First-principles data

At the rev-vdW-DF2 level, Ru(Me-amd) adsorbed on Ru(10-11) (Me-amd: N,N'-dimethylacetamidinate) shows a shortest bond from adsorbate Ru to surface Ru of 2.38 Å, a shortest bond from adsorbate N to surface Ru of 2.09 Å, a shortest bond from adsorbate C to surface Ru of 2.12 Å, a Ru-N bond length within the adsorbate of 2.08 Å, a longest C-N bond length within the adsorbate of 1.48 Å and a C-C bond length within the adsorbate of 1.51 Å.